DFT results

Compound & Case & Theory & Remark & SAM thickness (uncoated surface's top atom to molecules' top atom, H atoms excluded) [Å] \\
\hline
clean Rh(111) & ordered monolayer of the phosphonic acid C12H24F3O3P (R-PO(OH)2 → RPO3H* + ½ H2, R = 12,12,12-trifluorododecyl), packing density 3.22 molecules/nm², 1 per supercell & rev-vdW-DF2 & this kind of calculation missed its lab check & 13.8 \\
bare GaN(10$\bar{1}$0) surface & ordered monolayer of the phosphonic acid C18H39O3P (R-PO(OH)2 → RPO3H* + H*, R = octadecyl, H* on a surface anion), packing density 3.04 molecules/nm², 1 per supercell & rev-vdW-DF2 & this kind of calculation missed its lab check; protons moved, so the layer isn't quite the equation's product & 15.7 \\
hydroxylated wurtzite ZnO(0001), with 5.6 bridging OH per nm² & ordered monolayer of the aminosilane C16H37NSi (O-H* + R-SiMe2(NMe2) → O-SiMe2R* + HNMe2, R = dodecyl), 2.22 molecules per nm², 2 per cell & rev-vdW-DF2 & this kind of calculation missed its lab check; the polar slab has an unscreened field & 9.3 \\